Calculated properties

r²SCAN run on NaAgHfF6 in P-31c finished: mean Bader charge (Na) = 0.91 e, mean Bader charge (Ag) = 0.84 e, mean Bader charge (Hf) = 2.89 e, mean Bader charge (F) = -0.77 e
r²SCAN run on SrCaSi3 in Cmcm finished: mean Bader charge (Sr) = 1.31 e, mean Bader charge (Ca) = 1.33 e, mean Bader charge (Si) = -0.88 e
r²SCAN+rVV10 run on C18H16BNO4 in Cc finished: mean Bader charge (C) = 0.15 e, mean Bader charge (H) = 0.10 e, mean Bader charge (B) = 2.41 e, mean Bader charge (O) = -1.37 e, mean Bader charge (N) = -1.37 e
r²SCAN+rVV10 run on Y3FeTe in P21/m finished: mean Bader charge (Y) = 1.17 e, mean Bader charge (Fe) = -1.73 e, mean Bader charge (Te) = -1.72 e
r²SCAN+rVV10 run on C24H24N2O2 in P-1 finished: mean Bader charge (C) = 0.13 e, mean Bader charge (H) = 0.08 e, mean Bader charge (O) = -1.26 e, mean Bader charge (N) = -1.31 e
r²SCAN+rVV10 run on SrYAuTe3 in Pnma finished: mean Bader charge (Sr) = 1.50 e, mean Bader charge (Y) = 1.87 e, mean Bader charge (Au) = -0.48 e, mean Bader charge (Te) = -0.96 e
r²SCAN run on YBi2Cu2O4Se2 in I4/mmm finished: mean Bader charge (Y) = 2.29 e, mean Bader charge (Bi) = 1.83 e, mean Bader charge (Cu) = 0.43 e, mean Bader charge (O) = -1.32 e, mean Bader charge (Se) = -0.76 e
r²SCAN run on ScAg3 in Pm-3n finished: mean Bader charge (Sc) = 1.59 e, mean Bader charge (Ag) = -0.53 e
r²SCAN run on beta-USi2 in P6/mmm finished: mean Bader charge (U) = 1.39 e, mean Bader charge (Si) = -0.70 e
r²SCAN run on SrZnS2 in Pnma finished: mean Bader charge (Sr) = 1.55 e, mean Bader charge (Zn) = 0.93 e, mean Bader charge (S) = -1.24 e
r²SCAN run on Na3Li2TcO6 in C2/m finished: mean Bader charge (Na) = 0.87 e, mean Bader charge (Li) = 0.91 e, mean Bader charge (Tc) = 2.73 e, mean Bader charge (O) = -1.19 e
r²SCAN run on Zr2Rh2BiSb in Pm finished: mean Bader charge (Zr) = 1.64 e, mean Bader charge (Rh) = -1.31 e, mean Bader charge (Bi) = -0.32 e, mean Bader charge (Sb) = -0.33 e
r²SCAN run on La2Pd6GaSi in Pmmn finished: mean Bader charge (La) = 1.67 e, mean Bader charge (Pd) = -0.70 e, mean Bader charge (Ga) = 0.25 e, mean Bader charge (Si) = 0.57 e
r²SCAN run on YIrGa3 in Pm-3m finished: mean Bader charge (Y) = 1.62 e, mean Bader charge (Ir) = -1.51 e, mean Bader charge (Ga) = -0.04 e
r²SCAN run on Ni3Pb2S2 in R-3m finished: mean Bader charge (Ni) = 0.16 e, mean Bader charge (Pb) = 0.56 e, mean Bader charge (S) = -0.80 e
r²SCAN run on Y2Ir4CuGe3 in P-4m2 finished: mean Bader charge (Y) = 1.85 e, mean Bader charge (Ir) = -1.16 e, mean Bader charge (Cu) = 0.09 e, mean Bader charge (Ge) = 0.29 e